First-principles data

FrRbK2OBr2 [I4mm] was studied in PET-MAD-S 1.6 (machine-learned potential) (remark: without LO-TO splitting), where its maximum zone-center phonon frequency (no LO-TO splitting) equals 258 1/cm.